First-principles data

## PdGaF6 (P-1), neutral Ga vacancy, 32-atom cell, from the pure elements
AM05 results
remark: doubtful: it includes the strain energy of another functional's geometry
defect formation enthalpy ΔHf: 7.31 eV

## TiIrGe (Pnma), neutral Ir vacancy, 24-atom cell, from the pure elements
r2SCAN results
defect formation enthalpy ΔHf: 1.66 eV

## orthorhombic Ba₃Ge₂Mg (Ibam), (010) surface, film thickness 15.3 Å
HSE12+SOC results
calculated energy gap: 0.63 eV

## hexagonal CuSc₆Te₂ (P6̄2m)
mBEEF results
mean density of states in a window of roughly ±0.4 eV centred on EF: 1.004 states/eV per atom

## monoclinic F₆SrTe (C2/m)
PBEsol results
cell parameter a: 10.87 Å
b lattice parameter: 6.318 Å
unit cell dimension c: 6.293 Å
mass per unit volume: 3.092 g/cm³
mean nearest-neighbor separation: 2.110 Å
lattice angle β of the conventional cell: 125.1 deg

## triclinic C₄Hf₃Mo (P1̄), carbon-site boron (B_C) (next to 5 Hf and 1 Mo), substitution level 1/16
HSE06 results
mean density of states in a window of roughly ±0.4 eV centred on EF: 0.245 states/eV per atom

## orthorhombic HfTe₄Ti (Imma), hafnium-site niobium (Nb_Hf), substitution level 1/4
HISS results
mean density of states in a window of roughly ±0.4 eV centred on EF: 0.275 states/eV per atom

## tetragonal Ge₄VW (P4/mmm), (110) surface, film thickness 9.3 Å
PBEsol results
specific surface energy: 1.95 J m-2

## cubic dinickel boride (Fm3̄m)
r2SCAN+rVV10 results
heat of formation: -0.25 eV per atom
observed: Ni2B (tetragonal, I4/mcm): formation enthalpy = -63.8 kJ/mol (298 K)

## monoclinic cobalt monogermanide
BEEF-vdW results
volume per atom: 13.5 A^3/atom

## tetragonal AgAlMg₂S₄ (I4̄2m)
HSE12s results
calculated minimum vertical band gap: 3.844 eV

## monoclinic PbRb₂Se₄Sn₂ (C2/m)
PBE0-1/3 results
calculated energy gap: 2.11 eV

## orthorhombic La₂N₄W (Fddd), (001) surface, film thickness 13.1 Å
r2SCAN results
electron affinity (EA): 3.49 eV

## InGaAl2N4 (Amm2), neutral Ga vacancy, 32-atom cell, from the pure elements
HSE06 results
remark: doubtful: it includes the strain energy of another functional's geometry
defect formation enthalpy ΔHf: 7.31 eV

## rhombohedral Cl₆HgMnRb₂ (R3̄)
r2SCAN results
remark: not the ground state
highest spin magnetic moment among all atomic sites: 4.518 μ_B

## monoclinic AlLa₂Ru₂ (C2/c)
r2SCAN+SOC results
calculated energy gap: 0.00 eV